{"compound": "ScPt5In2", "space_group": "I4/mmm, No. 139", "method": "PET-OMat-S (machine-learned potential)", "bulk modulus B0 [GPa]": 168}
{"compound": "TiFe4In", "space_group": "F-43m, No. 216", "system": "(111) biaxial strain, ε = +0.8%", "method": "OFR2", "remark": "doubtful", "electronic DOS in a window of about ±0.2 eV centered on the Fermi energy [states/eV per atom]": 0.625, "spin polarisation near the Fermi level [%]": 10.98, "largest on-site spin moment [μB]": 1.900}
{"compound": "Cr5Si", "space_group": "Cmmm, No. 65", "method": "SevenNet-l3i5 (machine-learned potential)", "bulk modulus B0 [GPa]": 199}
{"compound": "TaV2Cr4Mo", "space_group": "Pmmm, No. 47", "method": "DFT (PBEsol)", "remark": "without LO-TO splitting", "highest-frequency Γ mode without LO–TO splitting [cm⁻¹]": 325}